compound & space group & theory & magnetization M [μ_B/atom] \\
\hline
cubic caesium manganese bromide & Pm-3m, no. 221 & hybrid DFT (HSE06) & 0.00 \\